Computed values

When the gas-phase ion-pair formation e⁻ + HfO2 → HfO⁺ + O⁻ + e⁻ is calculated with PBE0-D3(BJ)//ωB97X-D3(BJ) (remark: not checked against measurements), the thermochemical threshold at 0 K is 11.81 eV.
When the gas-phase dissociative ionization e⁻ + TeH(NHMe) → TeH⁺ + NHMe + 2 e⁻ is calculated with CCSD(T)//ωB97X-D3(BJ) (remark: not checked against measurements), the thermochemical threshold at 0 K is 10.90 eV.
When the Ir⁻ + S channel of DEA to gaseous IrS is calculated with CCSD(T)//ωB97X-D3(BJ) (remark: not checked against measurements; some of this molecule's thresholds have a large triples correction), the thermochemical threshold at 0 K is 2.56 eV.
When the gas-phase dissociative electron attachment e⁻ + GeH2Et2 → GeH2Et⁻ + C2H5 is calculated with B2GP-PLYP-D3(BJ)//ωB97X-D3(BJ) (remark: not checked against measurements), the thermochemical threshold at 0 K is 1.78 eV.
When the gas-phase ion-pair formation e⁻ + SiCl3(NSi2H6) → SiCl3⁻ + NSi2H6⁺ (rearranged) + e⁻ is calculated with PBE0-D3(BJ)//ωB97X-D3(BJ) (remark: not checked against measurements), the thermochemical threshold at 0 K is 7.81 eV.
When the PtF₂⁺ + F + 2e⁻ channel in electron ionization of gaseous PtF₃ is calculated with CCSD(T)//ωB97X-D3(BJ) (remark: not checked against measurements), the thermochemical threshold at 0 K is 13.72 eV.
When F⁻ formation from gaseous CF₃I by electron-induced ion-pair dissociation, leaving CF₂I⁺ is calculated with ωB97M-V//ωB97X-D3(BJ) (remark: not checked against measurements), the thermochemical threshold at 0 K is 9.86 eV.
We ran r²SCAN-D4//ωB97X-D3(BJ) on the gas-phase dissociative ionization e⁻ + Cu(nacnac)(NH3) → Cu(nacnac) + NH3⁺ + 2 e⁻ (nacnac: N,N'-dimethyl-2,4-pentanediiminato) (remark: not checked against measurements) and found that its thermochemical threshold at 0 K is 10.72 eV.
When the gas-phase DEA pathway of In(SH)₂ with In(SH)⁻ as the ionic fragment and SH as the neutral fragment is calculated with PBE0-D3(BJ)//ωB97X-D3(BJ) (remark: not checked against measurements), the thermochemical threshold at 0 K is 0.96 eV.
We ran r²SCAN-D4//ωB97X-D3(BJ) on the gas-phase ion-pair formation e⁻ + GeH2(OMe)2 → GeH(OMe)2⁺ + H⁻ + e⁻ (remark: not checked against measurements) and found that its thermochemical threshold at 0 K is 9.79 eV.
We ran PBE0-D3(BJ)//ωB97X-D3(BJ) on the gas-phase dissociative electron attachment e⁻ + AgCl(PMe3) → Ag(PMe3)⁻ (as loosely held pieces) + Cl (remark: not checked against measurements) and found that its thermochemical threshold at 0 K is 3.63 eV.
When the gas-phase dissociative electron attachment e⁻ + Co(CO)2(NO)(PH3) → Co(CO)(NO)(PH3)⁻ + CO is calculated with r²SCAN-D4//ωB97X-D3(BJ) (remark: not checked against measurements), the thermochemical threshold at 0 K is 0.64 eV.
When the gas-phase dissociative electron attachment e⁻ + CH3CHFCH3 → iPr⁻ + F (parent molecule: 2-fluoropropane) is calculated with ωB97M-V//ωB97X-D3(BJ) (remark: not checked against measurements), the thermochemical threshold at 0 K is 5.21 eV.
When the gas-phase dissociative electron attachment e⁻ + AlH(NHtBu) → Al(NHtBu) + H⁻ is calculated with B2GP-PLYP-D3(BJ)//ωB97X-D3(BJ) (remark: not checked against measurements), the thermochemical threshold at 0 K is 1.24 eV.
We ran PBE0-D3(BJ)//ωB97X-D3(BJ) on the gas-phase dissociative ionization e⁻ + n-C3F7OCF=CF2 → CF2OCFCF2 + C2F5⁺ + 2 e⁻ (parent molecule: perfluoro(propyl vinyl ether)) and found that its thermochemical threshold at 0 K is 12.89 eV.
We ran PBE0-D3(BJ)//ωB97X-D3(BJ) on Cl⁻ formation from gaseous WCl₃ by electron-induced ion-pair dissociation, leaving WCl₂⁺ (remark: not checked against measurements) and found that its thermochemical threshold at 0 K is 8.93 eV.
When the gas-phase dissociative electron attachment e⁻ + P(CF3) → P⁻ + CF3 is calculated with CCSD(T)//ωB97X-D3(BJ) (remark: not checked against measurements), the thermochemical threshold at 0 K is 1.87 eV.
When the gas-phase dissociative ionization e⁻ + La(tBu)Cl2 → La(tBu)Cl⁺ (rearranged) + Cl + 2 e⁻ is calculated with B2GP-PLYP-D3(BJ)//ωB97X-D3(BJ) (remark: not checked against measurements), the thermochemical threshold at 0 K is 10.46 eV.
We ran B2GP-PLYP-D3(BJ)//ωB97X-D3(BJ) on the gas-phase ion-pair formation e⁻ + n-C3F7OCH3 → C2F5⁻ + CH3OCF2⁺ + e⁻ (parent molecule: heptafluoropropyl methyl ether) (remark: not checked against measurements) and found that its thermochemical threshold at 0 K is 9.19 eV.
We ran r²SCAN-D4//ωB97X-D3(BJ) on dissociative electron attachment to gas-phase SiF₂(NCO) yielding SiF(NCO)⁻ + F (remark: not checked against measurements) and found that its thermochemical threshold at 0 K is 3.96 eV.
We ran ωB97M-V//ωB97X-D3(BJ) on the fragmentation of gaseous PO₂(OH) into PO₂ and OH⁻ upon electron capture (remark: not checked against measurements) and found that its thermochemical threshold at 0 K is 2.84 eV.
We ran PBE0-D3(BJ)//ωB97X-D3(BJ) on the gas-phase dissociative electron attachment e⁻ + tBu-dad → (CH3)3CNCHCHN + tBu⁻ (parent molecule: 1,4-di-tert-butyl-1,4-diazabutadiene) (remark: not checked against measurements) and found that its thermochemical threshold at 0 K is 3.24 eV.
When electron-attachment-induced dissociation of gaseous LaBr into Br⁻ and a neutral lanthanum atom is calculated with r²SCAN-D4//ωB97X-D3(BJ) (remark: not checked against measurements; includes a large, rough spin-orbit shift; a ground state's spin is unsure; an atom's spin-orbit lowering may be too small), the thermochemical threshold at 0 K is 1.17 eV.
When the gas-phase dissociative electron attachment e⁻ + NbMe4 → NbMe3 + CH3⁻ is calculated with PBE0-D3(BJ)//ωB97X-D3(BJ) (remark: not checked against measurements), the thermochemical threshold at 0 K is 2.90 eV.
We ran ωB97M-V//ωB97X-D3(BJ) on the gas-phase dissociative electron attachment e⁻ + GeMe3(NSi2H6) → GeMe2(NSi2H6) + CH3⁻ (remark: not checked against measurements) and found that its thermochemical threshold at 0 K is 3.37 eV.
When the gas-phase dissociative ionization e⁻ + C6H5Cl → Ph + Cl⁺ + 2 e⁻ (parent molecule: chlorobenzene) is calculated with ωB97M-V//ωB97X-D3(BJ), the thermochemical threshold at 0 K is 17.20 eV.
When the gas-phase dissociative ionization e⁻ + CH2FCN → CH2FC + N⁺ + 2 e⁻ (parent molecule: fluoroacetonitrile) is calculated with CCSD(T)//ωB97X-D3(BJ), the thermochemical threshold at 0 K is 23.37 eV.
We ran r²SCAN-D4//ωB97X-D3(BJ) on the gas-phase dissociative ionization e⁻ + SiH3(NHtBu) → SiH3 + NHtBu⁺ (rearranged) + 2 e⁻ (remark: not checked against measurements) and found that its thermochemical threshold at 0 K is 8.80 eV.
We ran r²SCAN-D4//ωB97X-D3(BJ) on dissociative electron attachment to gas-phase ZrCl₂(NH₂)₂ yielding ZrCl(NH₂)₂⁻ + Cl (remark: not checked against measurements) and found that its thermochemical threshold at 0 K is 4.79 eV.
We ran B2GP-PLYP-D3(BJ)//ωB97X-D3(BJ) on the gas-phase reaction of Ni(OH) with a free electron to produce Ni and the OH⁻ anion (remark: not checked against measurements; the double hybrid and the other functionals disagree; spin-contaminated; an electronic state is unsure) and found that its thermochemical threshold at 0 K is 0.81 eV.
We ran B2GP-PLYP-D3(BJ)//ωB97X-D3(BJ) on the gas-phase dissociative ionization e⁻ + Zr(OtBu)2 → Zr(OtBu) + OtBu⁺ (rearranged) + 2 e⁻ (remark: not checked against measurements; spin-contaminated) and found that its thermochemical threshold at 0 K is 10.96 eV.
We ran CCSD(T)//ωB97X-D3(BJ) on dissociative electron ionisation of isolated Ga(OH)₂ (products: Ga(OH), OH⁺, 2 e⁻) (remark: not checked against measurements) and found that its thermochemical threshold at 0 K is 15.07 eV.